DFT results

InGa2Te3, neutral V_Te defect (site 2 of 6) in a sheet, cell size N_atoms = 36 / HSE03 (remark: doubtful) / EA: 3.65 eV
AuCoF6, freestanding sheet / LDA+U / EA: 7.57 eV